Task: estimate the r²SCAN+U result for MnTlCl3 (space group Pnma).
Answer: formation enthalpy -1.48 eV atom⁻¹

Task: estimate the r²SCAN result for PdTh (space group Pnma).
Answer: formation enthalpy -0.77 eV atom⁻¹

Q: What does r²SCAN give for CaPd2Zn3 (space group P6/mmm)?
A: The formation enthalpy is -0.60 eV atom⁻¹.

Q: What does r²SCAN+rVV10 give for BeEuSiS4 (space group I222)?
A: The formation enthalpy is -1.41 eV atom⁻¹.